crystal, space group, case, method, remark, result
Hf1 Pt2 S1 Se5, -, "isolated sheet, -1% uniaxial strain along a shortest lattice vector", HSE06@PBE, doubtful, ionization energy 5.94 eV
Co3Mn2S2, R-3m, -3% biaxial strain in the (0001) plane, DFT (PBEsol), -, "density of states within about 0.2 eV of the Fermi level 0.769 states/eV per atom; spin polarisation near the Fermi level 67.02 %; largest spin moment on one atom 3.409 μB; energy relative to the unstrained cell 19.17 meV/atom; mean in-plane stress, positive in tension -8.770 GPa"
orthorhombic Ti2 W5, "Fmmm, orthorhombic", +1.5% uniaxial strain along [001], PET-MAD-S 1.6 (machine-learned potential), -, volume 16.1 Å³/atom
tetragonal Al1 Ge1 Y1, "I4_1md, tetragonal", on the lattice of LaAlGe, DFT (PBE), -, mean distance to the nearest neighbour 2.755 Å; mean distance from the Y site to its 12 nearest neighbours 3.320 Å